HSE06 on r2SCAN+rVV10 geometries run on HfO2:Nd (Pca2₁, 6.25% cation-site substitution, 1.56% of O sites vacant for charge balance), in-plane lattice fixed to the polar phase's (111) plane at +2% biaxial strain, most stable orientation of this phase, one Hf30Nd2O63 special quasirandom structure (remark: not checked against measurements; 4f levels left out) finished: HOMO energy relative to the polar Pca2_1 film, anion-aligned = 0.00 eV, lowest unoccupied level relative to that of the polar Pca21 film, aligned at the anions = 0.00 eV
r2SCAN ΔSCF on HSE06 geometries run on Si(001)–HfO2 interface, Hf atom (bonded to 5 O at 1.99 to 2.29 Å and 1 Si at 3.15 Å; 3.2 Å from the defect's centre; 2.3 Å into the amorphous HfO2 from the interface) at a Si dangling bond (backed by three Si) (charge -1; 0.3 Å into the Si from the interface) in a stack (remark: atoms' shifts narrowly missed their lab check; one small model of the interface; without the defect, a final state kept from drawing electrons into an empty level; the frozen core made Hf's shifts 21% too large in test molecules) finished: Hf 4f BE shift vs. the same atom without the defect = -0.28 eV